Simulation summary

formula	system	functional	remark	initial-state O 1s binding-energy shift (relative to its element's mean in the defect-free film) [eV]	initial-state O 1s binding-energy shift (relative to the same atom without the defect) [eV]
amorphous In-Zn oxide (In:Zn = 2:1)	O atom (bonded to 2 In and 2 Zn; 3.53 Å from the defect) at interstitial H (charge +1; as a hydroxyl; nearest metals Zn at 2.4 Å, Zn at 2.6 Å, In at 2.7 Å, In at 2.9 Å and In at 2.9 Å)	DFT (r2SCAN)	not checked against measurements; a learned potential made the glass; without the cell's charged background, about 0.2 eV higher per unit of positive charge; with the core hole its sign may differ	0.50	0.14